Within r2SCAN+rVV10, Cs$_{6}$K$_{7}$(21-30) (space group P6$_{3}$/mmc) is found to have a work function Φ of 2.10 eV.
Within r2SCAN, Zr$_{4}$CuGe(3 1 2) (space group I422) is found to have a surface energy per unit area of 1.84 J/m^2.
Fe31P (space group Fm-3m) was studied in r2SCAN, where its theoretical bandgap equals 0.00 eV.
Within HSE06, CaP (space group P-62m) is found to have a hole Fermi surface complexity factor (HSE06) of 1.2, a hole mass m$_{h}$ along the lowest-mass direction with the HSE06 hybrid functional of 0.37 m0, a HSE06-calculated hole mass m$_{h}$ along the highest-mass direction of 0.64 m0, a smallest HSE06 direct gap between the top two valence bands near the band edge of 0.04 eV, an assured HSE06 complexity factor for holes of 1.2 and an assured DOS mass m$_{d}$* for holes from HSE06 of 0.58 m0.
Within r2SCAN, V$_{\mathrm{Hf}}^{0}$ in ordered Hf$_{0.5}$Ti$_{0.5}$O$_{2}$ (space group P2$_{1}$2$_{1}$2) is found to have a change in net spin moment caused by a single vacancy of 0.00 Bohr magnetons.
Within r2SCAN, ScTi4N6 (space group Cmcm) is found to have a cell volume per atom of 10.1 A^3/atom.
Ni$_{\mathrm{i}}$ in Cu$_{2}$MoO$_{4}$ (space group Fddd) was studied in r2SCAN, against HSE06's band edges, where its depth of the donor charge transition level from the CBM equals 1.25 eV, its acceptor charge transition level referenced to the VBM equals 1.94 eV and its energy separation between the deepest defect level and the nearest band edge equals 1.25 eV.
Within r2SCAN, CaZr$_{2}$Ir$_{2}$ (space group I4/mmm) is found to have a volumetric mass density of 8.99 g/cm^3, a decomposition energy ΔE$_{d}$ (compound minus competing phases) of 2 meV/atom, an atomization energy per atom of 6.32 eV/atom and a D(E$_{F}$) of 0.70 per eV per atom.